NiSi(010) (clean surface, Pnma indexing, b = shortest axis), surface Ni atom (bonded to 4 Si, and to C and Zn of the adsorbate; 0.2 Å above the adsorbate-free surface's top heavy atom) beside reacted ZnMe2 (split into CH3Zn (on Ni and Si) and CH3 (on Si)), adsorbate coverage of 0.89 per nm² | PBEsol ΔSCF on r2SCAN+rVV10 geometries (remark: its lab check passed, but had no case like this; the thin slab distorts; the surface is metastable, as it has a lower form; other products may be lower) | Ni 2p3/2 relative binding energy (substrate line set to zero) -0.74 eV